Computed values

1. single Cu adatom on the Cu_0.75W_0.25 surface alloy on Cu(111) (alloyed in the top layer only): PBEsol (remark: not checked against measurements; the added element's arrangement is assumed) hopping diffusion barrier in the easiest direction 0.091 eV, barrier for exchange with a surface atom 0.461 eV